the conversion of adsorbed CH2C(C)O and adsorbed oxygen into adsorbed CHC(C)O and adsorbed OH on Mo(111) was studied in optB88-vdW//rev-vdW-DF2 (remark: the same calculation in rev-vdW-DF2 missed its lab check; the barrier may be too low, as DFT didn't follow the whole path), where its activation barrier with respect to the separately adsorbed reactants equals 1.36 eV.
the reaction TiBr4* + H* → TiBr3* + HBr* on Al-terminated γ-TiAl(110) was studied in optB88-vdW//rev-vdW-DF2 (remark: the same calculation in rev-vdW-DF2 missed its lab check; only an estimate, as no saddle converged), where its activation barrier with respect to the separately adsorbed reactants equals 2.05 eV.
the reaction CH3C(O)CHCHCHCH* + O* → CH3C(O)CHCCHCH* + OH* on Ir(111) was studied in RPBE//rev-vdW-DF2, where its activation barrier with respect to the separately adsorbed reactants equals 1.51 eV.
the reaction HBr* + O* → OH* + Br* on Si-terminated hexagonal MoSi2(10-11) was studied in rev-vdW-DF2 (remark: this method missed its lab check), where its activation barrier with respect to the separately adsorbed reactants equals 0.16 eV.
the conversion of adsorbed CH3C(O)2CHC(CH3)O and adsorbed oxygen into adsorbed CH3C(O)2CHC(CH2)O and adsorbed OH on Ru(10-15) was studied in r2SCAN+rVV10//rev-vdW-DF2 (remark: the same calculation in rev-vdW-DF2 missed its lab check), where its activation barrier with respect to the separately adsorbed reactants equals 1.26 eV.
the reaction RhCl* + H* → Rh* + HCl* on Rh(211) was studied in rev-vdW-DF2 (remark: this method missed its lab check; freeing the products takes more than this barrier; only an estimate, as no saddle converged; a reactant or product has no intact minimum), where its activation barrier with respect to the separately adsorbed reactants equals 1.88 eV.
Within r2SCAN+rVV10//rev-vdW-DF2, the reaction Sc(acac)* + H* → Sc* + Hacac* on Al/Sc-terminated Al3Sc(111) (Hacac: acetylacetone (enol), acac: acetylacetonate) (remark: the same calculation in rev-vdW-DF2 missed its lab check; the saddle is only one stage's, and another may be higher; the barrier may be too low, as DFT didn't follow the whole path; DFT didn't follow the whole path) is found to have an activation barrier with respect to the separately adsorbed reactants of 3.90 eV.
Within r2SCAN+rVV10//rev-vdW-DF2, the conversion of adsorbed CH3CH(CH3)NCHCNC(CH2)CH3 and adsorbed oxygen into adsorbed CH3CH(CH3)NCHCNC(CH2)CH2 and adsorbed OH on Ni(111) (remark: the same calculation in rev-vdW-DF2 missed its lab check; its magnetic state may differ from rev-vdW-DF2's; the barrier may be too low, as DFT didn't follow the whole path) is found to have an activation barrier with respect to the separately adsorbed reactants of 1.17 eV.
the reaction ZrI4* + Si* → ZrI3* + SiI* on Si-terminated ZrSi2(021) (axes c < a < b) was studied in RPBE//rev-vdW-DF2, where its activation barrier with respect to the separately adsorbed reactants equals 0.71 eV.
Within r2SCAN+rVV10//rev-vdW-DF2, the H2* + I* → HI* + H* step on the Al-terminated (110) facet of Al3Ta (remark: the same calculation in rev-vdW-DF2 missed its lab check) is found to have an activation barrier with respect to the separately adsorbed reactants of 1.63 eV.
Within RPBE//rev-vdW-DF2, the AlI2* + CuCl* → AlClI2* + Cu* step on the (001) surface of θ-CuAl2 with Al termination is found to have an activation barrier with respect to the separately adsorbed reactants of 0.27 eV.
the reaction Ni(acac)2* + H* → Ni(acac)* + Hacac* on Al/Ni-terminated NiAl(110) (Hacac: acetylacetone (enol), acac: acetylacetonate) was studied in optB88-vdW//rev-vdW-DF2 (remark: the same calculation in rev-vdW-DF2 missed its lab check; only an estimate, as no saddle converged), where its activation barrier with respect to the separately adsorbed reactants equals 0.83 eV.
the reaction Mo(N(CH3)2)2* + H* → Mo(N(CH3)2)* + HN(CH3)2* on Si-terminated Mo5Si3(110) was studied in optB88-vdW//rev-vdW-DF2 (remark: the same calculation in rev-vdW-DF2 missed its lab check; the saddle is only one stage's, and another may be higher; DFT didn't follow the whole path), where its activation barrier with respect to the separately adsorbed reactants equals 1.05 eV.
the reaction Si2H6* + Cl* → SiH3SiH2* + HCl* on Si-terminated CoSi2(111) was studied in r2SCAN+rVV10//rev-vdW-DF2 (remark: the same calculation in rev-vdW-DF2 missed its lab check; an adsorbed state has a lower form, perhaps behind a barrier; a lower minimum lies just before the saddle; DFT didn't follow the whole path), where its activation barrier with respect to the separately adsorbed reactants equals 0.76 eV.
Within r2SCAN+rVV10//rev-vdW-DF2, the conversion of adsorbed CH3C(C)CH3 and adsorbed oxygen into adsorbed CH3C(C)CH2 and adsorbed OH on W(110) (remark: the same calculation in rev-vdW-DF2 missed its lab check) is found to have an activation barrier with respect to the separately adsorbed reactants of 1.31 eV.
the formation of HF* and Si* from SiF* and H* on the Ni-terminated (100) facet of delta-Ni2Si (axis convention b < a < c) was studied in r2SCAN+rVV10//rev-vdW-DF2 (remark: the same calculation in rev-vdW-DF2 missed its lab check), where its activation barrier with respect to the separately adsorbed reactants equals 1.83 eV.
the reaction Ir(acac)3* + H* → Ir(acac)2* + Hacac* on Al/Ir-terminated IrAl(110) (Hacac: acetylacetone (enol), acac: acetylacetonate) was studied in r2SCAN+rVV10//rev-vdW-DF2 (remark: the same calculation in rev-vdW-DF2 missed its lab check; the path may rise further; only an estimate, as no saddle converged), where its activation barrier with respect to the separately adsorbed reactants equals 1.06 eV.